r2SCAN gives BaSc$_3$B$_4$O$_{12}$ (R32) a Ba 5p-band center vs. VBM (occupied states) of -9.86 eV, a Sc 3d-band center vs. VBM (occupied states) of -3.05 eV and a B 2p-band center vs. VBM (occupied states) of -4.20 eV.

r2SCAN predicts that cubic Mo$_4$GaSe$_8$ has a Se 4p-band center vs. VBM (occupied states) of -3.32 eV.

r2SCAN gives Ce2CdO2Se2 (P42/nmc) a Ce 4f-band center vs. VBM (occupied states) of -0.60 eV.

r2SCAN gives Pu$_2$PdBaS$_4$ (Cmcm) a Ba 5p-band center vs. VBM (occupied states) of -13.51 eV and a Pd 4d-band center vs. VBM (occupied states) of -2.47 eV.

r2SCAN+rVV10 predicts that Rb2Ag2UTe4 (C2/m) has a U 5f-band center vs. VBM (occupied states) of -0.76 eV, a n(Te 5s) per atom summed over filled states of 1.7, a Te 5s-band center vs. VBM (occupied states) of -10.81 eV, a n(Te 5p) per atom summed over filled states of 4.7 and a Te 5p-band center vs. VBM (occupied states) of -2.28 eV.

r2SCAN+rVV10 gives U$_3$Ag$_2$S$_8$ (C2/m) a S 3p-band center vs. VBM (occupied states) of -2.92 eV.

r2SCAN gives BaSm2FeS5 (I4/mcm) a S 3p-band center vs. VBM (occupied states) of -3.31 eV.

r2SCAN predicts that SrCuNpS3 (Cmcm) has a S 3p-band center vs. VBM (occupied states) of -3.91 eV.